Crystal	System	Functional	Remark	Result
a shorted capacitor of wurtzite ZnO (0001) between Pt(111) electrodes	8 cation planes thick, fcc Pt strained to fit the film, abrupt single-domain model, planes counted from the interface that the polarization points away from	r2SCAN+rVV10	not checked against measurements	density of states at the Fermi level in cation plane 1 0.042 per eV per cation; density of states at the Fermi level in cation plane 2 0.0030 per eV per cation; density of states at the Fermi level in cation plane 3 0.00042 per eV per cation; density of states at the Fermi level in cation plane 4 0.00015 per eV per cation; density of states at the Fermi level in cation plane 5 0.00031 per eV per cation; density of states at the Fermi level in cation plane 6 0.0016 per eV per cation
a shorted capacitor of wurtzite Ga0.67Sc0.33N (0001) between Ta-ended TaN(111) electrodes	8 cation planes thick, ordered alloy with zigzag chains of the rarer cation, rock-salt TaN strained to fit the film, single domain, planes counted from the interface that the polarization points away from	r2SCAN+rVV10	not checked against measurements; the electrode is strained by up to 6.5%; an interface reacted	density of states at the Fermi level in cation plane 1 0.069 per eV per cation; density of states at the Fermi level in cation plane 2 0.0042 per eV per cation; density of states at the Fermi level in cation plane 3 0.00038 per eV per cation; density of states at the Fermi level in cation plane 4 0.00024 per eV per cation; density of states at the Fermi level in cation plane 5 0.0012 per eV per cation; density of states at the Fermi level in cation plane 6 0.010 per eV per cation
ferroelectric o-phase (Pca21) HfO₂ (111) layer between two grounded Ru (0001) contacts	6 cation planes thick, hcp Ru strained to fit the film, abrupt single-domain model, polarization counted from cubic fluorite, polarized from bottom to top, with one O vacancy in the outermost layer at the top interface, one per 45 Å², neutral cell, planes counted from the interface that the polarization points away from	r2SCAN+rVV10	not checked against measurements	density of states at the Fermi level in cation plane 1 0.11 per eV per cation; density of states at the Fermi level in cation plane 2 0.0055 per eV per cation; density of states at the Fermi level in cation plane 3 0.00028 per eV per cation; density of states at the Fermi level in cation plane 4 0.00049 per eV per cation; density of states at the Fermi level in cation plane 5 0.0094 per eV per cation; density of states at the Fermi level in cation plane 6 0.19 per eV per cation
Al(111)/w-Al₀.₆₇Sc₀.₃₃N(0001)/Al(111) capacitor in short circuit	8 cation planes thick, ordered alloy with zigzag chains of the rarer cation, fcc Al strained to fit the film, abrupt single-domain model, with 2/3 N added for each outermost cation at its top interface, polarized away from the top interface, planes counted from the interface that the polarization points away from	r2SCAN+rVV10	not checked against measurements; an electrode reconstructed	density of states at the Fermi level in cation plane 1 0.0045 per eV per cation; density of states at the Fermi level in cation plane 2 0.00060 per eV per cation; density of states at the Fermi level in cation plane 3 7.4e-05 per eV per cation; density of states at the Fermi level in cation plane 4 3.2e-05 per eV per cation; density of states at the Fermi level in cation plane 5 0.00013 per eV per cation; density of states at the Fermi level in cation plane 6 0.00074 per eV per cation
orthorhombic (Pca2_1) Hf₀.₅Zr₀.₅O₂(001) ferroelectric capacitor with N-terminated TaN(111) electrodes at zero bias	8 cation planes thick, ordered alloy, rock-salt TaN strained to fit the film, abrupt single-domain model, polarization counted from cubic fluorite, polarity named as it started, planes counted from the interface that the polarization points away from	r2SCAN+rVV10	not checked against measurements; the film didn't stay uniform, so its phase and any polarization are only the starting ones; an electrode reconstructed	density of states at the Fermi level in cation plane 1 0.0011 per eV per cation; density of states at the Fermi level in cation plane 2 6.1e-05 per eV per cation; density of states at the Fermi level in cation plane 3 4.6e-06 per eV per cation; density of states at the Fermi level in cation plane 4 5.4e-07 per eV per cation; density of states at the Fermi level in cation plane 5 5.2e-06 per eV per cation; density of states at the Fermi level in cation plane 6 5.1e-05 per eV per cation
Pt(111)/w-AlN(0001)/Pt(111) capacitor in short circuit	8 cation layers thick, fcc Pt strained to match the film, abrupt interfaces, single domain, layers numbered along the polarization direction	r2SCAN+rVV10	not checked against measurements; an electrode reconstructed	density of states at the Fermi level in cation plane 1 0.0067 per eV per cation; density of states at the Fermi level in cation plane 2 0.0013 per eV per cation; density of states at the Fermi level in cation plane 3 0.00014 per eV per cation; density of states at the Fermi level in cation plane 4 3e-05 per eV per cation; density of states at the Fermi level in cation plane 5 8.9e-05 per eV per cation; density of states at the Fermi level in cation plane 6 0.00051 per eV per cation
shorted parallel-plate capacitor made of (0001)-oriented WZ AlN and (001)-oriented, nickel-terminated NiSi₂ electrodes	8 cation planes thick, fluorite-type NiSi2 strained to fit the film, abrupt single-domain model, planes counted from the interface that the polarization points away from	r2SCAN+rVV10	not checked against measurements; an electrode reconstructed	density of states at the Fermi level in cation plane 1 0.0045 per eV per cation; density of states at the Fermi level in cation plane 2 0.00056 per eV per cation; density of states at the Fermi level in cation plane 3 5.6e-05 per eV per cation; density of states at the Fermi level in cation plane 4 1.1e-05 per eV per cation; density of states at the Fermi level in cation plane 5 4.6e-05 per eV per cation; density of states at the Fermi level in cation plane 6 0.00041 per eV per cation
metal-ferroelectric-metal stack of (001)-oriented P4mm BaTiO₃ and Ag(001) electrodes at zero bias	17 cation planes thick, ending in BaO, fcc Ag strained to fit the film, abrupt single-domain model, planes counted from the interface that the polarization points away from	r2SCAN+rVV10	not checked against measurements	density of states at the Fermi level in cation plane 1 0.027 per eV per cation; density of states at the Fermi level in cation plane 2 0.0052 per eV per cation; density of states at the Fermi level in cation plane 3 0.00014 per eV per cation; density of states at the Fermi level in cation plane 4 0.00028 per eV per cation; density of states at the Fermi level in cation plane 5 3.6e-06 per eV per cation; density of states at the Fermi level in cation plane 6 2.7e-05 per eV per cation
metal-ferroelectric-metal stack of (001)-oriented P4mm BaTiO₃ and Fe(001) electrodes at zero bias	17 cation planes thick, ending in TiO2, bcc Fe strained to fit the film, abrupt single-domain model, planes counted from the interface that the polarization points away from	r2SCAN+rVV10	not checked against measurements	density of states at the Fermi level in cation plane 1 0.77 per eV per cation; density of states at the Fermi level in cation plane 2 0.0069 per eV per cation; density of states at the Fermi level in cation plane 3 0.085 per eV per cation; density of states at the Fermi level in cation plane 4 0.00096 per eV per cation; density of states at the Fermi level in cation plane 5 0.018 per eV per cation; density of states at the Fermi level in cation plane 6 0.00027 per eV per cation
m-phase (P21/c) HfO₂(001) capacitor with W(110) top and bottom electrodes shorted together	8 cation planes thick, clamped to the polar phase's lattice, twofold axis a along the polar phase's long axis, bcc W strained to fit the film, abrupt single-domain model, planes counted from an interface, mean of both sides	r2SCAN+rVV10	not checked against measurements	density of states at the Fermi level in cation plane 1 0.12 per eV per cation; density of states at the Fermi level in cation plane 2 0.00445 per eV per cation; density of states at the Fermi level in cation plane 3 0.00028 per eV per cation; density of states at the Fermi level in cation plane 4 1.8e-05 per eV per cation
shorted parallel-plate capacitor made of (0001)-oriented WZ AlN and (101)-oriented, oxygen-terminated RuO₂ electrodes	8 cation planes thick, rutile RuO2 strained to fit the film, single domain, planes counted from the interface that the polarization points away from	r2SCAN+rVV10	not checked against measurements; an electrode reconstructed; an interface reacted	density of states at the Fermi level in cation plane 1 0.0097 per eV per cation; density of states at the Fermi level in cation plane 2 0.00086 per eV per cation; density of states at the Fermi level in cation plane 3 0.00010 per eV per cation; density of states at the Fermi level in cation plane 4 1.8e-05 per eV per cation; density of states at the Fermi level in cation plane 5 3.8e-05 per eV per cation; density of states at the Fermi level in cation plane 6 0.00025 per eV per cation
ferroelectric o-phase (Pca21) Hf₀.₅Zr₀.₅O₂ (111) layer between two grounded Ru (0001) contacts	6 cation planes thick, ordered alloy, hcp Ru strained to fit the film, abrupt single-domain model, polarization counted from cubic fluorite, with Ta in place of all the outermost cations and 1/2 O added for each outermost cation at its top interface, polarized away from the top interface, planes counted from the interface that the polarization points away from	r2SCAN+rVV10	not checked against measurements	density of states at the Fermi level in cation plane 1 0.069 per eV per cation; density of states at the Fermi level in cation plane 2 0.0033 per eV per cation; density of states at the Fermi level in cation plane 3 0.00017 per eV per cation; density of states at the Fermi level in cation plane 4 0.00036 per eV per cation; density of states at the Fermi level in cation plane 5 0.0068 per eV per cation; density of states at the Fermi level in cation plane 6 0.13 per eV per cation
orthorhombic (Pca2_1) Hf₀.₅Zr₀.₅O₂(001) ferroelectric capacitor with O-terminated RuO₂(100) electrodes at zero bias	8 cation planes thick, ordered alloy, rutile RuO2 strained to fit the film, abrupt single-domain model, polarization counted from cubic fluorite, polarized from bottom to top, with one O vacancy in the outermost layer at the top interface, one per 79 Å², neutral cell, planes counted from the interface that the polarization points away from	r2SCAN+rVV10	not checked against measurements; the film became distorted at an interface	density of states at the Fermi level in cation plane 1 0.056 per eV per cation; density of states at the Fermi level in cation plane 2 0.0030 per eV per cation; density of states at the Fermi level in cation plane 3 0.00040 per eV per cation; density of states at the Fermi level in cation plane 4 3e-05 per eV per cation; density of states at the Fermi level in cation plane 5 1.1e-05 per eV per cation; density of states at the Fermi level in cation plane 6 0.00011 per eV per cation
a shorted capacitor of tetragonal (P4mm) KNbO3 (001) between Pt(001) electrodes	17 cation planes thick, ending in NbO2, fcc Pt strained to fit the film, abrupt single-domain model, planes counted from the interface that the polarization points away from	r2SCAN+rVV10	not checked against measurements	density of states at the Fermi level in cation plane 1 0.20 per eV per cation; density of states at the Fermi level in cation plane 2 0.0068 per eV per cation; density of states at the Fermi level in cation plane 3 0.017 per eV per cation; density of states at the Fermi level in cation plane 4 0.00024 per eV per cation; density of states at the Fermi level in cation plane 5 0.0049 per eV per cation; density of states at the Fermi level in cation plane 6 0.00014 per eV per cation
Ir(111)/w-GaN(0001)/Ir(111) capacitor in short circuit	8 cation layers thick, fcc Ir strained to match the film, abrupt interfaces, single domain, layers numbered along the polarization direction	r2SCAN+rVV10	not checked against measurements	density of states at the Fermi level in cation plane 1 0.038 per eV per cation; density of states at the Fermi level in cation plane 2 0.0036 per eV per cation; density of states at the Fermi level in cation plane 3 0.00056 per eV per cation; density of states at the Fermi level in cation plane 4 0.00018 per eV per cation; density of states at the Fermi level in cation plane 5 0.00050 per eV per cation; density of states at the Fermi level in cation plane 6 0.0029 per eV per cation
a shorted capacitor of polar (Pca21) Hf0.5Zr0.5O2 (001) between Si-ended CoSi2(001) electrodes	4 cation planes thick, ordered alloy, fluorite-type CoSi2 strained to fit the film, abrupt single-domain model, polarization counted from cubic fluorite, planes counted from the interface that the polarization points away from	r2SCAN+rVV10	not checked against measurements; the electrode is strained by up to 5.1%	density of states at the Fermi level in cation plane 1 0.052 per eV per cation; density of states at the Fermi level in cation plane 2 0.0062 per eV per cation; density of states at the Fermi level in cation plane 3 0.0051 per eV per cation; density of states at the Fermi level in cation plane 4 0.14 per eV per cation
a shorted capacitor of wurtzite Al0.67Sc0.33N (0001) between Pt(111) electrodes	12 cation planes thick, ordered alloy with zigzag chains of the rarer cation, fcc Pt strained to fit the film, abrupt single-domain model, planes counted from the interface that the polarization points away from	r2SCAN+rVV10	not checked against measurements	density of states at the Fermi level in cation plane 1 0.022 per eV per cation; density of states at the Fermi level in cation plane 2 0.0027 per eV per cation; density of states at the Fermi level in cation plane 3 0.00033 per eV per cation; density of states at the Fermi level in cation plane 4 5.1e-05 per eV per cation; density of states at the Fermi level in cation plane 5 7.6e-06 per eV per cation; density of states at the Fermi level in cation plane 6 2.7e-06 per eV per cation
ferroelectric orthorhombic (Pca2_1) Hf₀.₅Zr₀.₅O₂(111) sandwiched between short-circuited Ir(111) electrodes	single-domain ordered-alloy slab with 8 cation planes, face-centered cubic iridium strained to match it, abrupt contacts, P = 0 for cubic fluorite, planes indexed in the direction of P	r2SCAN+rVV10	not checked against measurements	density of states at the Fermi level in cation plane 1 0.053 per eV per cation; density of states at the Fermi level in cation plane 2 0.0031 per eV per cation; density of states at the Fermi level in cation plane 3 0.00017 per eV per cation; density of states at the Fermi level in cation plane 4 1.1e-05 per eV per cation; density of states at the Fermi level in cation plane 5 9.8e-06 per eV per cation; density of states at the Fermi level in cation plane 6 0.00020 per eV per cation
shorted parallel-plate capacitor made of (0001)-oriented WZ AlN and (111)-oriented, nitrogen-terminated TiN electrodes	8 cation layers, rock-salt TiN strained to match the film, abrupt interfaces, single domain, layers numbered along the polarization direction	r2SCAN+rVV10	not checked against measurements; an electrode reconstructed	density of states at the Fermi level in cation plane 1 0.0031 per eV per cation; density of states at the Fermi level in cation plane 2 0.00025 per eV per cation; density of states at the Fermi level in cation plane 3 8e-06 per eV per cation; density of states at the Fermi level in cation plane 4 2.5e-06 per eV per cation; density of states at the Fermi level in cation plane 5 2.5e-06 per eV per cation; density of states at the Fermi level in cation plane 6 2.1e-05 per eV per cation
short-circuited Ru(0001)/wurtzite ZnO(0001)/Ru(0001) capacitor	8 cation planes thick, hcp Ru strained to fit the film, abrupt single-domain model, planes counted from the interface that the polarization points away from	r2SCAN+rVV10	not checked against measurements	density of states at the Fermi level in cation plane 1 0.021 per eV per cation; density of states at the Fermi level in cation plane 2 0.0049 per eV per cation; density of states at the Fermi level in cation plane 3 0.0025 per eV per cation; density of states at the Fermi level in cation plane 4 0.0013 per eV per cation; density of states at the Fermi level in cation plane 5 0.00095 per eV per cation; density of states at the Fermi level in cation plane 6 0.0022 per eV per cation
SrRuO₃/t-BaTiO₃ (P4mm)/SrRuO₃ (001) junction with RuO₂-terminated electrodes at zero bias (short circuit)	21 cation planes thick, ending in BaO, cubic perovskite SrRuO3 strained to fit the film, abrupt single-domain model, planes counted from the interface that the polarization points away from	r2SCAN+rVV10	not checked against measurements	density of states at the Fermi level in cation plane 1 0.025 per eV per cation; density of states at the Fermi level in cation plane 2 0.024 per eV per cation; density of states at the Fermi level in cation plane 3 0.00092 per eV per cation; density of states at the Fermi level in cation plane 4 0.00094 per eV per cation; density of states at the Fermi level in cation plane 5 1.8e-05 per eV per cation; density of states at the Fermi level in cation plane 6 4.7e-05 per eV per cation
BaTiO₃(001) thin-film capacitor (polar tetragonal P4mm phase) with Ir-terminated IrAl(001) electrodes at zero bias (short circuit)	16 cation planes thick, ending in TiO2 below and BaO above, CsCl-type IrAl strained to fit the film, abrupt single-domain model, polarized away from the top interface, planes counted from the interface that the polarization points away from	r2SCAN+rVV10	not checked against measurements; the electrode is strained by up to 6.2%	density of states at the Fermi level in cation plane 1 0.088 per eV per cation; density of states at the Fermi level in cation plane 2 0.33 per eV per cation; density of states at the Fermi level in cation plane 3 0.0040 per eV per cation; density of states at the Fermi level in cation plane 4 0.24 per eV per cation; density of states at the Fermi level in cation plane 5 0.0026 per eV per cation; density of states at the Fermi level in cation plane 6 0.16 per eV per cation
orthorhombic (Pca2_1) Hf₀.₅Zr₀.₅O₂(001) ferroelectric capacitor with N-terminated NbN(111) electrodes at zero bias	8 cation planes thick, ordered alloy, rock-salt NbN strained to fit the film, abrupt single-domain model, polarization counted from cubic fluorite, planes counted from the interface that the polarization points away from	r2SCAN+rVV10	not checked against measurements; an electrode reconstructed	density of states at the Fermi level in cation plane 1 0.0023 per eV per cation; density of states at the Fermi level in cation plane 2 9.2e-05 per eV per cation; density of states at the Fermi level in cation plane 3 6.1e-06 per eV per cation; density of states at the Fermi level in cation plane 4 1.7e-06 per eV per cation; density of states at the Fermi level in cation plane 5 1.4e-05 per eV per cation; density of states at the Fermi level in cation plane 6 0.00015 per eV per cation
a shorted capacitor of wurtzite Al0.75Y0.25N (0001) between Nb-ended NbN(111) electrodes	8 cation planes thick, ordered alloy with zigzag chains of the rarer cation, rock-salt NbN strained to fit the film, abrupt single-domain model, planes counted from the interface that the polarization points away from	r2SCAN+rVV10	not checked against measurements; the electrode is strained by up to 7.4%; an electrode reconstructed	density of states at the Fermi level in cation plane 1 0.022 per eV per cation; density of states at the Fermi level in cation plane 2 0.0015 per eV per cation; density of states at the Fermi level in cation plane 3 0.00021 per eV per cation; density of states at the Fermi level in cation plane 4 3e-05 per eV per cation; density of states at the Fermi level in cation plane 5 6.6e-05 per eV per cation; density of states at the Fermi level in cation plane 6 0.00042 per eV per cation
short-circuited Mo(110)/Hf₀.₅Zr₀.₅O₂(100)/Mo(110) capacitor with a tetragonal (P42/nmc) film	8 cation planes thick, ordered alloy, clamped to the polar phase's lattice, pseudocubic indices, fourfold axis in the plane along the polar phase's long axis, bcc Mo strained to fit the film, abrupt single-domain model, planes counted from an interface, mean of both sides	r2SCAN+rVV10	not checked against measurements	density of states at the Fermi level in cation plane 1 0.15 per eV per cation; density of states at the Fermi level in cation plane 2 0.011 per eV per cation; density of states at the Fermi level in cation plane 3 0.00077 per eV per cation; density of states at the Fermi level in cation plane 4 7.3e-05 per eV per cation
metal-ferroelectric-metal stack of (001)-oriented P4mm BaTiO₃ and Pt(001) electrodes at zero bias	25 cation planes thick, ending in TiO2, fcc Pt strained to fit the film, abrupt single-domain model, planes counted from the interface that the polarization points away from	r2SCAN+rVV10	not checked against measurements	density of states at the Fermi level in cation plane 1 0.12 per eV per cation; density of states at the Fermi level in cation plane 2 0.0077 per eV per cation; density of states at the Fermi level in cation plane 3 0.0096 per eV per cation; density of states at the Fermi level in cation plane 4 0.00021 per eV per cation; density of states at the Fermi level in cation plane 5 0.00068 per eV per cation; density of states at the Fermi level in cation plane 6 8.7e-06 per eV per cation
PbTiO₃(001) thin-film capacitor (polar tetragonal P4mm phase) with Ni-terminated NiAl(001) electrodes at zero bias (short circuit)	17-cation-layer film, PbO termination, CsCl-structured NiAl strained to the film lattice, abrupt monodomain model, polarization pointing from the first layer to the last	r2SCAN+rVV10	not checked against measurements	density of states at the Fermi level in cation plane 1 0.073 per eV per cation; density of states at the Fermi level in cation plane 2 0.022 per eV per cation; density of states at the Fermi level in cation plane 3 0.0013 per eV per cation; density of states at the Fermi level in cation plane 4 0.00056 per eV per cation; density of states at the Fermi level in cation plane 5 4.1e-05 per eV per cation; density of states at the Fermi level in cation plane 6 3e-05 per eV per cation
wurtzite-phase Al₀.₆₇Sc₀.₃₃N(0001) capacitor with MoO₂-terminated SrMoO₃(001) top and bottom electrodes shorted together	8 cation planes thick, ordered alloy with zigzag chains of the rarer cation, cubic perovskite SrMoO3 strained to fit the film, single domain, polarity named as it started, planes counted from the interface that the polarization points away from	r2SCAN+rVV10	not checked against measurements; the film didn't stay uniform, so its phase and any polarization are only the starting ones; an electrode reconstructed; an interface reacted	density of states at the Fermi level in cation plane 1 0.031 per eV per cation; density of states at the Fermi level in cation plane 2 0.0021 per eV per cation; density of states at the Fermi level in cation plane 3 0.00022 per eV per cation; density of states at the Fermi level in cation plane 4 5.9e-05 per eV per cation; density of states at the Fermi level in cation plane 5 0.00014 per eV per cation; density of states at the Fermi level in cation plane 6 0.00084 per eV per cation